PET-MAD (a learned potential, unrelaxed) run on Sn_Si defect at film site 15 of Si/a-Ti0.62Si0.38 interface sample 1 (coordination environment: 7 Ti, 1 Si) finished: segregation energy relative to the bulk = 0.964 eV